Calculated properties

Calculations on hexagonal AlMg$_{3}$B$_{8}$ (P6/mmm, hexagonal) with DFT (r2SCAN) yield a stiffness matrix element C$_{11}$ of 501 GPa, a stiffness matrix element C$_{12}$ of 62.2 GPa, a stiffness matrix element C$_{13}$ of 13.9 GPa, a stiffness matrix element C$_{33}$ of 337 GPa and a stiffness matrix element C$_{44}$ of 65.2 GPa.
With DFT (r2SCAN), we obtain for orthorhombic Pt$_{4}$Zr$_{3}$Si$_{4}$ (Immm, orthorhombic) a stiffness matrix element C$_{44}$ of 93.7 GPa, a stiffness matrix element C$_{55}$ of 94.3 GPa and a stiffness matrix element C$_{66}$ of 103 GPa.